Calculated properties

Crystal	Space group	Theory	Result
BaYCuTeS2	Cmcm	r²SCAN+rVV10	theoretical minimum vertical gap between the valence and conduction bands 0.97 eV; theoretical electronic band gap Eg with SOC included 0.85 eV
CaEuV2O8	I-4m2	r²SCAN	volume 13.9 Å³/atom
CoGaGe	F-43m	r²SCAN	plasma frequency ωp 6.77 eV; vF,rms 6.45 ×10⁵ m/s; resistivity–mean free path product (ρλ) 7.13 ×10⁻¹⁶ Ω m²
Na3PaCl7	Cm	HSE	theoretical minimum vertical gap between the valence and conduction bands 3.28 eV